First-principles data

Compound & Functional & Remark & Result \\
\hline
Os_W defect in a free-standing 2H-WS$_2$ monolayer & HSE06 & a hybrid suits the metal reservoir poorly; a lower bound, as the guest's own compounds aren't counted; not checked against measurements & W-rich formation energy for charge state q = 0, with osmium supplied from its hcp metal 3.27 eV; S-rich formation energy for charge state q = 0, with osmium supplied from its hcp metal 0.53 eV \\
free-standing 2H-phase WSe$_2$ monolayer with one Se atom replaced by O$_2$ & HSE06 & not checked against measurements & formation energy of the neutral defect relative to gas-phase O$_2$ and solid Se -1.26 eV \\
freestanding monolayer 2H-MoS$_2$ under 2% biaxial tension with one Mo vacancy & rev-vdW-DF2 & not checked against measurements & defect formation energy in the neutral charge state, with the Mo chemical potential set by bcc Mo 6.87 eV; formation energy of the neutral defect under Mo-rich conditions 6.87 eV; formation energy of the neutral defect under S-rich conditions 4.23 eV \\
Zn on Mo's site in free-standing monolayer 2H-MoSe2 & HSE06 & a lower bound, as the guest's own compounds aren't counted; not checked against measurements & Mo-rich formation energy for charge state q = 0, with zinc supplied from its hcp metal 4.84 eV; Se-rich formation energy for charge state q = 0, with zinc supplied from its hcp metal 2.53 eV \\
silicon adatom on a free-standing trigonal-prismatic (2H) MoTe$_2$ monolayer & rev-vdW-DF2 & the same atoms are lower as another defect; not checked against measurements & formation energy when neutral (from diamond-structure Si) 3.26 eV \\